Computed values

| crystal | symmetry | functional | result |
|---|---|---|---|
| C3 Co3 Cr4 Zr2 | C2/c, monoclinic | DFT-r2SCAN | Zr 4d partial density of states at the Fermi level per eV per Zr atom 0.44; Cr 3d partial density of states at the Fermi level per eV per Cr atom 0.76; Co 3d partial density of states at the Fermi level per eV per Co atom 0.82; C 2p partial density of states at the Fermi level per eV per C atom 0.096 |
| As1 Po1 Ru1 | P21/c, monoclinic | DFT-r2SCAN | formation energy per atom -0.31 eV atom⁻¹ |
| Ag1 In3 Pt4 Sr2 | P-4m2, tetragonal | DFT-r2SCAN | calculated band gap with SOC 0.00 eV |
| RuPSe | P21/c | DFT-r2SCAN | avg. Bader charge (Ru) 0.29 e; avg. Bader charge (P) -0.04 e; avg. Bader charge (Se) -0.25 e |